Simulation summary

DFT (PBEsol) predicts that BaH₂Ni₃V₂O₁₀ in R3̄m (remark: not the ground state) has a lattice parameter a of 5.802 Å and a lattice parameter c of 20.68 Å.
r2SCAN meta-GGA predicts that InMgSrBa in F4̄3m has a lattice parameter a of 8.412 Å, a theoretical density of 4.063 g/cm^3, an average nearest-neighbor distance of 3.642 Å and a minimum atomic pair distance r_min of 3.642 Å.